At the transition-state theory with Eckart tunneling on ωB97M-V//ωB97X-D3(BJ) level, the gas-phase reaction Ru(C2H5)Cp(CO) + C6H5OH → RuH(OC6H5)(C2H5)Cp(CO) (second reactant: a molecular model of a phenolic hydroxyl; surface modeled: an oxidised carbon mask, or a resist) (remark: not checked against measurements) shows a high-pressure-limit log₁₀(reaction efficiency per collision) at 100 °C of -18.4, a high-pressure-limit log₁₀(reaction efficiency per collision) at 200 °C of -15.9, a high-pressure-limit log₁₀(reaction efficiency per collision) at 300 °C of -14.3 and a high-pressure-limit log₁₀(reaction efficiency per collision) at 400 °C of -13.2.
At the harmonic transition-state theory on rev-vdW-DF2 level, CH3CCH* + O* -> CH2CCH* + OH* on Mo (110) (remark: this method missed its lab check on barriers) shows a log10(kf/s⁻¹) at 200 °C, per site at unit coverages of -4.1, a log10(kf/s⁻¹) at 300 °C, per site at unit coverages of -1.2, a log10(kf/s⁻¹) at 400 °C, per site at unit coverages of 0.9 and a base-10 logarithm of the per-site reverse rate constant in s⁻¹ at 300 °C and unit coverages of 9.4.